the indium titanium nitride InTi4N3 in #194 was studied in G0W0@r2SCAN, where its G0W0 quasiparticle lifetime of electrons 2 eV above the Fermi level equals 4.0 fs, its inelastic mean free path of electrons at 2 eV from one-shot GW equals 0.8 nm, its inelastic mean free path of electrons at 5 eV from one-shot GW equals 0.3 nm, its G0W0 hole lifetime at 2 eV equals 6.0 fs and its inelastic mean free path (IMFP) of 2 eV holes from G₀W₀ equals 2.4 nm.

Cl6SeTl2(1 1 1) surface in #225 was studied in DFT-r2SCAN, where its surface energy σ equals 0.1 J m⁻².